Nb3TeSe2Cl3 (Cm, no. 8) by r²SCAN+rVV10 => net magnetic moment 0.00 μB per atom
CsAcI4 (P2/c) by DFT (PBE) => computed least direct gap 3.80 eV
manganese antimonide (Mn7Sb8) (P-3m1, no. 164) by r²SCAN+rVV10 => density 6.86 g/cm³, energy above competing phases 29 meV/atom, cohesive energy 3.30 eV/atom, states at Fermi level 0.43 per eV per atom
OsSb2Te (C2, no. 5) by r²SCAN+rVV10 => net magnetic moment 0.00 μB per atom
Zr2BeSiS (P-6m2, no. 187) by r2SCAN meta-GGA => density 5.17 g/cm³, energy above competing phases 31 meV/atom, cohesive energy 5.74 eV/atom, states at Fermi level 0.19 per eV per atom
lanthanum nickel boride (LaNi4B4) (P42/n, no. 86) by r2SCAN meta-GGA => volume 10.9 Å³ per atom
lanthanum titanium niobium oxide (LaTiNbO6) (Cm, no. 8) by r2SCAN meta-GGA => volume 13.9 Å³ per atom
rubidium gold selenide (RbAuSe2) (P4/mbm, no. 127) by r²SCAN+rVV10 => computed band gap 1.11 eV
tin vanadium oxide (SnVO4) (Cmmm, no. 65) by r²SCAN+U => volume 10.9 Å³ per atom
willemite-II silicon nitride by DFT (PBE) => bulk modulus 251 GPa [experimental value: Si3N4 (β, P63/m): bulk modulus = 234 GPa]
TlOH (thallium(I) hydroxide) (R-3m, no. 166) by rev-vdW-DF2 => formation energy -0.81 eV per atom [experimental value: TlOH (phase not stated): formation enthalpy = -57.1 kcal/mol (298 K)]
LaGa2(BO3)3 (P321, no. 150) by r2SCAN meta-GGA => volume 10.2 Å³ per atom